Computed values

HSE06+SOC gives the Al0.5Ga0.5As0.4375Sb0.5625–AlAs0.75Sb0.25 heterointerface, strained to InP (001) a hole barrier from the first layer into the second of 0.454 eV and a calculated second layer's gap of 1.50 eV. r2SCAN+rVV10 predicts that Y2O3(110) with a Co(0001) overlayer (remark: this method failed a lab check: a work of adhesion's change between two substrates) has a work of separation of 1.30 J/m², a work of adhesion (at most twice the metal's surface energy) of 1.30 J/m² and a contact angle of 119 degrees.